## Cs4Na3LiSi2O8 (P1)
DFT (PBE) results
average distance from Na to its 4 nearest neighbors: 2.331 Å

## Na6Li2HfO6 (P1)
DFT (PBEsol) results
average distance from Na to its 4 nearest neighbors: 2.335 Å